Calculated properties

Within PBEsol with spin–orbit coupling + Landauer transport, the bcc W Σ3[1-10](11 11 -4)/(1 1 16) ATGB (remark: the same calculation in r2SCAN missed its lab check) is found to have a specific resistance of 1.76 fΩ m², a mean electron reflection probability for incidence from the (11 11 -4) grain of 57.1 %, a mean electron reflection probability for incidence from the (1 1 16) grain of 59.4 % and a Landauer conductance divided by cross-sectional area of 0.3312 ×10¹⁵ S/m².
the Mo (bcc)/Al (fcc) heterojunction with (110)/(111) interface planes (listed from the bottom up, strained by up to 1.7%, each crystal's close-packed rows turned from the last one's by 12°) was studied in LAK + Landauer transport (remark: the same calculation in r2SCAN missed its lab check; an idealized interface), where its specific resistance equals 1.37 fΩ m², its mean electron reflectivity seen from the lower Mo equals 58.8 %, its average reflection probability R for electrons incident from the upper Al side equals 66.5 % and its Landauer conductance divided by cross-sectional area equals 0.4584 ×10¹⁵ S/m².
the Ni-rich 1/2[1 -1 1](1 1 1) APB in CsCl-type NiAl was studied in PBEsol + Landauer transport (remark: the same calculation in r2SCAN missed its lab check on pure metals' clean boundaries), where its specific resistance equals 0.283 fΩ m², its average electron reflection coefficient equals 23.4 % and its Landauer conductance divided by cross-sectional area equals 0.8288 ×10¹⁵ S/m².
the Σ35 (513)[11-2] symmetric tilt grain boundary in fcc Rh was studied in r²SCAN + Landauer transport (remark: this method missed its lab check), where its specific resistance equals 0.373 fΩ m², its average electron reflection coefficient equals 46.6 % and its Landauer conductance divided by cross-sectional area equals 1.249 ×10¹⁵ S/m².
the Σ19 (532)[-111] symmetric tilt grain boundary in CsCl-type IrAl was studied in LAK + Landauer transport (remark: the same calculation in r2SCAN missed its lab check on pure metals' clean boundaries; may not be converged), where its specific resistance equals 8.03 fΩ m², its average electron reflection coefficient equals 69.4 % and its Landauer conductance divided by cross-sectional area equals 0.08644 ×10¹⁵ S/m².
the (10-13)[1-210] symmetric tilt grain boundary of hcp Os was studied in PBEsol with spin–orbit coupling + Landauer transport (remark: the same calculation in r2SCAN missed its lab check), where its specific resistance equals 0.457 fΩ m², its average electron reflection coefficient equals 39.4 % and its Landauer conductance divided by cross-sectional area equals 0.8621 ×10¹⁵ S/m².
Within PBEsol + Landauer transport, the Σ51 (551)[1-10] symmetric tilt grain boundary in fcc Ag (remark: the same calculation in r2SCAN missed its lab check) is found to have a specific resistance of 0.138 fΩ m², an average electron reflection coefficient of 11.1 % and a Landauer conductance divided by cross-sectional area of 0.7998 ×10¹⁵ S/m².
the asymmetric 96° grain boundary (1 -13 4)/(-1 5 5) in C49 ZrSi2 was studied in PBEsol + Landauer transport (remark: the same calculation in r2SCAN missed its lab check on pure metals' clean boundaries; may not be converged), where its specific resistance equals 3.22 fΩ m², its mean electron reflection probability for incidence from the (1 -13 4) grain equals 50.6 %, its mean electron reflection probability for incidence from the (-1 5 5) grain equals 55.3 % and its Landauer conductance divided by cross-sectional area equals 0.1647 ×10¹⁵ S/m².